Formula & Space group & Case & Method & Work function [eV] \\
\hline
PdAuAl$_4$ & - & slab cut parallel to the (101) plane, about 14 Å thick ({111} on the underlying cubic axes), with Sn for the outermost Al & HSE & 4.27 \\
La4N2O & R-3m & (11-20) surface, 9.1 Å film & GGA-PBEsol & 2.55 \\
tetragonal Ta$_2$MoPd & P4/mmm, No. 123 & (110) surface, 11.4 Å film & r2SCAN-L & 4.53 \\
ScPd & Cmcm & (001) surface, 8.9 Å film & HSEsol & 3.87 \\